a free-standing (101) film of 6 cation layers cut from tetragonal (P42/nmc) ZrO2, indexed on a 3.6 × 3.6 × 5.2 Å cell, bare, doped with 1 Sn for Zr per 45 Å² cell, dopants in the second cation layer by PBEsol on r2SCAN+rVV10 geometries (remark: not checked against measurements) → solution energy (taking up rutile SnO2 and giving off monoclinic ZrO2) 0.315 eV per Sn, vacuum-level step change ΔΔE_vac (doped minus undoped, dopant side minus opposite side) 0.01 eV
bare Au(111), ordered monolayer of the amine C4H11N (R-NH2 → RNH2*, R = butyl), 3.92 molecules per nm², 2 per cell by rev-vdW-DF2 (remark: this kind of calculation missed its lab check; such changes were mostly too negative; without the herringbone reconstruction; not every molecule is bonded to the surface) → change in work function after coating (Δφ) -1.85 eV
hafnium dioxide (Pca2_1), complex of a substitutional F impurity at the O site and a substitutional La impurity at the Hf site, charge -1, spin 1/2, on the O site with 3 Hf at a mean 2.10 Å, about C1 symmetry, nucleus: O with 3 Hf at 2.08 to 2.17 Å and 1 La at 2.77 Å, 2.17 Å from the atom with the most spin by r2SCAN on HSE06 geometries (remark: this charge is never the stable one; the electron may be partly the host's own; in a test radical the isotropic part was over 25% off the all-electron value) → ¹⁷O Fermi contact term -16.4 MHz, A_dip(¹⁷O) (A∥ = A_iso + 2A_dip) -5.80 MHz
hydroxylated monoclinic ZrO2(-111), with 2.3 terminal OH, 2.3 bridging OH and 2.3 H2O per nm², surface O atom (bonded to H and Zr, and to Zn of the adsorbate; 0.3 Å below the adsorbate-free surface's top heavy atom) beside the adsorbed product of the step O-H* + ZnEt2 → O-ZnEt* + C2H6, coverage 0.75 per nm² by PBEsol ΔSCF on r2SCAN+rVV10 geometries (remark: its lab check passed, but had no case like this; the product may have lower forms) → E_B(O 1s) (adsorbate-free surface E_vac = 0, calibrated to one experimental line) 536.23 eV, O 1s relative binding energy (substrate line set to zero) 1.57 eV
gaseous Co(C2Me2)(CO)(NO), name: (2-butyne)(carbonyl)(nitrosyl)cobalt by G0W0@ωB97X-D3(BJ)//ωB97X-D3(BJ) (remark: not checked against measurements; spin-contaminated) → ionisation energy of occupied level 7, counted from the highest, degenerate levels grouped 9.0 eV, ionisation energy of occupied level 8, counted from the highest, degenerate levels grouped 9.2 eV, ionisation energy of occupied level 9, counted from the highest, degenerate levels grouped 9.2 eV, ionisation energy of occupied level 10, counted from the highest, degenerate levels grouped 10.3 eV, ionisation energy of occupied level 11, counted from the highest, degenerate levels grouped 10.7 eV, ionisation energy of occupied level 12, counted from the highest, degenerate levels grouped 10.9 eV
antipolar orthorhombic (Pbca) HfO2 doped with 12.5 cat.% Y, charge-compensated by oxygen vacancies on 3.12% of the O sites, in-plane lattice fixed to the polar phase's (001) plane at -2% biaxial strain, most stable orientation of this phase, one Hf28Y4O62 special quasirandom structure by LDA (remark: not checked against measurements) → energy relative to the polar orthorhombic Pca2_1 film -34.6 meV per formula unit
amorphous multicomponent oxide with In, Ga and Zn cations in a mole ratio of 1:4:1, O atom (bonded to 2 Ga and 1 Zn; 3.08 Å from the defect) at interstitial H (charge +1; as a hydroxyl; nearest metals Ga at 2.3 Å, Ga at 2.6 Å, In at 2.7 Å, Zn at 3.0 Å and Ga at 3.2 Å) by r2SCAN (remark: such values missed their lab check; a learned potential made the glass; the sign means little, as η is near 1) → ¹⁷O NMR quadrupolar coupling parameter C_Q 4.76 MHz, EFG asymmetry parameter η 0.95
an extra N atom in amorphous Ta50Si20N30, in one cell, at the most stable site, with nearby atoms Si 1.72, Ta 2.03, Ta 2.15, Ta 2.16 Å away by r2SCAN (remark: a learned potential made the glass) → lowest of the three normal-mode frequencies of nitrogen in a rigid host 373 cm-1, ν_2 of N (fixed host, ν_1 ≤ ν_2 ≤ ν_3) 584 cm-1, ν_max of the three N modes (host fixed) 822 cm-1